Simulation summary

Q: What does B2GP-PLYP-D3(BJ)//ωB97X-D3(BJ) give for the AsS + S⁻ channel of DEA to gaseous AsS2 (remark: not checked against measurements)?
A: The thermodynamic threshold energy at 0 K is 0.59 eV.

Q: What does r2SCAN + dilute-defect thermodynamics with r2SCAN vibrations give for the point defect Ru(i) in Ru (elemental ruthenium) [No. 194] (two Ru atoms sharing one Ru site (split interstitial), lowest in energy of those found) (remark: not checked against measurements)?
A: The log10 of the equilibrium defect concentration per lattice site at 400 °C is -54.7.

Q: What does r2SCAN-D4//ωB97X-D3(BJ) give for the gas-phase dissociation iPrNH2 → (CH3)2CNH2 + H (parent molecule: isopropylamine) (remark: not checked against measurements)?
A: The BDE at 0 K is 3.56 eV.

Q: What does rev-vdW-DF2 give for SiHN(CH3)2 adsorbed on Si-terminated TaSi2(10-12)?
A: The Bader charge on the adsorbate (net) is -0.57 e, the ΔΦ_ads at an area of 1.53 nm² per adsorbate is -0.58 eV and the upper end of the adsorbate's harmonic vibrational spectrum is 3031 cm⁻¹.